First-principles data

r²SCAN+rVV10 predicts that CaLa2ScSe4 (P2/m) has an absolute value of the nuclear quadrupole coupling constant of scandium of 1.22 MHz and a highest ν_NQR(Sc) of 0.256 MHz.

r2SCAN meta-GGA gives double perovskite ReInSr2O6 an absolute value of the nuclear quadrupole coupling constant of indium of 102 MHz, a highest ν_NQR(In) of 16.9 MHz, a principal component of the electric field gradient at the rhenium site of -17.3 ×10²¹ V/m², an EFG asymmetry (Re) of 0.22, an absolute value of the nuclear quadrupole coupling constant of rhenium of 810 MHz and a highest ν_NQR(Re) of 241 MHz.